Calculated properties

amorphous Ga-Zn-O with Ga:Zn = 2:1, O atom (bonded to 3 Ga and 1 Zn; 2.62 Å from the defect) (the higher in coupling of 2 such) at an O vacancy holding two H (charge 0; as two H on metals; the missing O was bonded to 2 Ga and 1 Zn; nearest metals Ga at 1.7 Å, Ga at 1.9 Å, Zn at 2.0 Å, Zn at 3.0 Å and Ga at 3.1 Å)
functional: LAK on r2SCAN geometries
remark: such values missed their lab check; a learned potential made the glass
nuclear quadrupole coupling constant C_Q of ¹⁷O: 3.26 MHz

PH$_{3}$ on SH/H-terminated Ge(100)-(2×1), one of each per dimer, with the SH groups all on one side of the dimer row, molecular adsorption, coverage 0.78 nm⁻²
functional: RPBE-D3//r2SCAN+rVV10
remark: not checked against measurements
E$_{ads}$ (negative for stable adsorption): -0.19 eV

(101)-oriented alpha-cristobalite SiO$_{2}$ with a silanol number of 4.9 OH/nm2 (all single silanols), reaction Sn-O-H* + ZnEt2 → Sn-O-ZnEt* + C2H6 (next cycle's ligand exchange; following O-H* + SnCl4 → O-SnCl3* + HCl and then O-SnCl3* + H2O → O-SnCl2(OH)* + HCl and then O-SnCl2(OH)* + H2O → O-SnCl(OH)2* + HCl and then O-SnCl(OH)2* + H2O → O-Sn(OH)3* + HCl; the grafted Sn is bonded to one O and one OH of the surface), 1.63 nm² surface cell
functional: HSE06-D3(BJ)//r2SCAN+rVV10
remark: r2SCAN+rVV10 missed its lab check on barriers; the starting surface has a lower form
barrier height ΔE‡ referenced to the adsorbed reactant state: 0.80 eV
energy of the transition state with respect to the infinitely separated reactants: -0.03 eV
activation barrier for the reverse reaction, starting from the adsorbed products: 1.63 eV
overall E$_{a}$ (max. rise from any state to a later state, incl. desorption): 0.80 eV

bare m-HfO$_{2}$($\bar{1}$11), band of the Hf-O stretch of O bonded to three Hf and Mo (mixed with the Mo-O stretch of O bonded to three Hf and Mo; one mode per cell) at the reacting site after the step MoCl5 → MoCl4* + Cl*, 1.3 nm² supercell
functional: DFT-PBEsol
remark: the product may have lower forms
mean bond distance of the stretching bonds: 2.124 angstrom

non-crystalline In–Ga–Zn oxide with [In]:[Ga]:[Zn] = 1:4:1, O atom (bonded to 1 In and 2 Ga; 2.84 Å from the defect) at interstitial H (charge -1; as a hydroxyl; nearest metals Ga at 2.4 Å, Ga at 2.7 Å, In at 2.8 Å, In at 3.0 Å and Ga at 3.1 Å)
functional: DFT-r2SCAN
remark: not checked against measurements; a learned potential made the glass; metals trap two of the electrons, and in HSE06 such forms are almost never as stable as charge +1; without the cell's charged background, about 0.2 eV higher per unit of positive charge; with the core hole its sign may differ
initial-state O 1s core-level binding energy shift relative to the O average in the defect-free film: -0.42 eV
initial-state O 1s core-level binding energy shift relative to the same atom in the defect-free structure: -0.73 eV

amorphous In-Ga-Zn oxide (In:Ga:Zn = 1:3:2), O atom (bonded to 1 In, 1 Ga and 1 Zn; 3.52 Å from the defect) at an O vacancy holding one H (charge +1; as H on metal; the missing O was bonded to 2 Ga and 1 Zn; nearest metals Ga at 1.8 Å, Ga at 1.9 Å, Zn at 2.2 Å, Ga at 2.9 Å and Zn at 3.4 Å)
functional: LAK on r2SCAN geometries
remark: such values missed their lab check; a learned potential made the glass
nuclear quadrupole coupling constant C_Q of ¹⁷O: 4.63 MHz

vacancy-compensated Ba-doped Pca2₁ Hf$_{0.25}$Zr$_{0.75}$O$_{2}$, Ba on 3.12% of cation sites and vacancies on 1.56% of O sites, fully relaxed, one Zr$_{24}$Hf$_{7}$BaO$_{63}$ SQS, uniform shift-across (SA) switching path through Pbcm, O passing through the cation planes
functional: DFT-r2SCAN
remark: the same calculation in r2SCAN+rVV10 missed its lab check; real films switch at far lower fields
intrinsic coercive field from the maximum slope of the switching path, forward: 15.6 MV/cm
E$_{c}$,int from the path's maximum slope, backward direction: 16.3 MV/cm

reaction Ru(EtCp)2* → Ru(EtCp)* + (EtCp)* on Al-terminated RuAl(100) precovered with 13.6 H per nm², 1.61 nm² surface supercell
functional: r2SCAN+rVV10//rev-vdW-DF2
remark: the same calculation in rev-vdW-DF2 missed its lab check on clean surfaces' barriers; DFT didn't follow the whole path
E$_{a}$ from the adsorbed reactant: 1.54 eV